First-principles data

When an isolated Cu adatom on Cu(111) with 0.25 ML of Pb substituted into the surface layer is calculated with transition-state theory on RPBE with r2SCAN+rVV10's prefactor (remark: not checked against measurements; the added element's arrangement is assumed), the site-to-site jump frequency per path along the easiest direction at 25 °C is 130000 s⁻¹, the site-to-site jump frequency per path along the easiest direction at 100 °C is 3.8e+06 s⁻¹, the site-to-site jump frequency per path along the easiest direction at 250 °C is 1.8e+08 s⁻¹ and the site-to-site jump frequency per path along the easiest direction at 400 °C is 1.5e+09 s⁻¹.

We ran ωB97M-V//ωB97X-D3(BJ) on gaseous WCl3Br2 (name: dibromotrichlorotungsten) (remark: not checked against measurements) and found that its vertical EA is 3.31 eV and its adiabatic electron affinity is 3.70 eV.

When the reaction 3 MoO2Br2(g) + 4 SiHCl3(g) + 4 H2(g) → MoSi2(s) + 2 MoOBr3(g) + 2 SiCl4(g) + 4 HCl(g) + 4 H2O(g) is calculated with CCSD(T) with measured sublimation enthalpies and rev-vdW-DF2's formation energy of the solid, the ΔH_rxn(298 K) is 0.51 eV.

When gaseous Ni(CO)2(PMe3) (name: dicarbonyl(trimethylphosphine)nickel) is calculated with ωB97M-V//ωB97X-D3(BJ), the Ni 3d character of the orbital vacated on vertical ionization is 86 %, the Ni 4s character of the orbital vacated on vertical ionization is 5 % and the RMS radius of the orbital vacated by vertical ionization is 1.0 Å.

When the fluorine interstitial (F(i)) in zinc-blende indium(III) phosphide in F-43m (using elemental reference phases for the atomic chemical potentials) is calculated with rev-vdW-DF2 with HSE06 band edges (remark: a lower state may be missing; not checked against measurements), the formation energy ΔEf with the Fermi level at the center of the bandgap is -2.42 eV and the most stable charge state with the Fermi level at midgap is -1 e.

When Sn-doped Ir(100) (one substitutional Sn in the topmost layer) is calculated with RPBE on rescaled rev-vdW-DF2 geometries (remark: the same calculation in rev-vdW-DF2 missed its lab check on pure metals; the real surface reconstructs, unlike this one), the E_sub (Sn replacing Ir, solid α-Sn and solid Ir references) is -1.57 eV and the impurity segregation energy, E(this site) − E(same site type 3.8 Å deep) is -2.32 eV.

When a Ga atom (neighbours O at 1.83, 1.84 and 1.91 Å; H at 1.57 Å; nearest metal Ga at 2.98 Å; 1.57 Å from the defect) at an O vacancy holding one H (charge -1; as H on metal; the missing O was bonded to 2 In and 1 Ga; nearest metals In at 1.7 Å, In at 1.8 Å, In at 2.1 Å, In at 3.0 Å and In at 3.6 Å) in amorphous InGaZnO_x (In/Ga/Zn molar ratio 4/1/1) is calculated with HSE06 on r2SCAN geometries (remark: such values missed their lab check; a learned potential made the glass; it may ionize in a larger cell; metals trap two of the electrons, and in HSE06 such forms are almost never as stable as charge +1), the C_Q (e²qQ/h) of ⁷¹Ga is 19.2 MHz and the EFG asymmetry parameter η is 0.79.

When a rhodium substitutional on aluminum (RhAl) in alpha-aluminum oxide (neutral, defect concentration 1 × 10²⁰ cm⁻³) is calculated with HSE06 (partly with r2SCAN force constants) + T-matrix and Boltzmann transport (remark: the same calculation in r2SCAN missed its lab check), the ⟨τph-def⁻¹⟩ at 2 THz (IFC perturbation only) is 0.19 ns⁻¹, the ⟨τph-def⁻¹⟩ at 3 THz (IFC perturbation only) is 0.97 ns⁻¹, the ⟨τph-def⁻¹⟩ at 4 THz (IFC perturbation only) is 3.0 ns⁻¹, the ⟨τph-def⁻¹⟩ at 6 THz (IFC perturbation only) is 14 ns⁻¹, the ⟨τph-def⁻¹⟩ at 8 THz (IFC perturbation only) is 30 ns⁻¹ and the ⟨τph-def⁻¹⟩ at 12 THz (IFC perturbation only) is 72 ns⁻¹.

We ran HSE06 ΔSCF on r2SCAN+rVV10 geometries on a surface Si atom (bonded to 4 O; 2.1 Å below the surface's top heavy atom; one of 2 alike) of amorphous SiO2 surface at a coverage of 4.1 F atoms per nm² (remark: its lab check passed, but had no case like this; one small patch, and a learned potential made the glass; the surface is metastable, as it has a lower form) and found that its binding energy Eb of the silicon 2p3/2 level with respect to the vacuum level on a scale anchored to one measured peak is 109.70 eV and its Si 2p3/2 binding energy shift relative to the substrate peak is 0.13 eV.

We ran optB88-vdW//rev-vdW-DF2 on CO adsorbed on Si-terminated MnP-type RhSi(011) (axes b < a < c) (remark: the same calculation in rev-vdW-DF2 missed its lab check) and found that its Ead (negative = bound) is -1.23 eV and its ΔE_form with CH4, H2O and H2 gases as the energy reference is 1.40 eV.

When an O atom (bonded to 1 In and 3 Zn at 2.00 to 2.18 Å) in InGaZnO4 (amorphous, quench rate = 3 K/ps) (undefected host, quenched structure no. 5) is calculated with HSE06 on r2SCAN geometries (remark: such values missed their lab check; a learned potential made the glass), the nuclear quadrupole coupling constant C_Q of ¹⁷O is 2.68 MHz.

We ran transition-state theory on r2SCAN+rVV10 on the reaction Si-O + H2O → Si-OH + H-O of one molecule with one Si-O bond in amorphous SiOₓ with x = 1.75 (modelled as Si40O70) (at one 1.63 Å bond picked as typical, with the attacked Si bonded to 4 O, and the leaving O to 2 Si at an angle of 139° to the bond) (remark: not checked against measurements; the glass is a bond-switching model; the highest of 2 saddles; rough, as the saddle's unstable mode wasn't resolved; a higher saddle may lie on the way; no tunnelling or back reaction) and found that its log₁₀ A (pre-exponential factor A in s⁻¹, with zero-point correction, 900 °C) is 11.2.